With SCAN, we obtain for a neutral O interstitial defect in CGeSi14 (No. 115) (32-atom supercell, elemental reference states) (remark: doubtful: it includes the strain energy of another functional's geometry) a formation energy of -3.14 eV.
With DFT (PBEsol), we obtain for a (100) film of indium(III) antimonide (around 14 angstroms thick, outermost antimony swapped out for arsenic) a calculated band gap of 0.00 eV.
Calculations on the (1 0 0) surface plane of CdZnF4 (No. 65) (13.9 Å slab) with DFT (PBE) (remark: doubtful: it includes the strain energy of another functional's geometry) yield a surface energy of 0.57 J/m².
Calculations on the (010) surface of TiO2 (Pnma) (7.5 Å film) with DFT (PBE) yield a surface energy of 0.35 J/m². When TiO2 (rutile, P42/mnm) is measured, the mean surface energy is 2.2 J/m² (anhydrous surface).